Computed values

trigonal BaF₆GaLi in P312, No. 149 by HSE06 → calculated energy gap 8.68 eV
rhombohedral Ag₂Cl₆PbSr in R-3, No. 148 by r²SCAN+rVV10 → calculated energy gap 3.65 eV
tetragonal As₅Co₅Ta₄ in I-4, No. 82 by GW (G0W0 from r²SCAN) → calculated energy gap 1.43 eV
orthorhombic ScSeTe in Cmcm, No. 63 by HSE06 → calculated energy gap 0.00 eV
cubic Co₄FeHf in F-43m, No. 216 by r2SCAN → calculated energy gap 0.00 eV
monoclinic CoLa₂O₆Rh in P2₁/c, No. 14 by HSE06 → calculated energy gap 1.08 eV
monoclinic C₂H₈NO₅P in P2₁/c, No. 14 by HSE06 → calculated energy gap 6.98 eV
cubic Ru₂ScSn in Fm-3m, No. 225 by r2SCAN → calculated energy gap 0.00 eV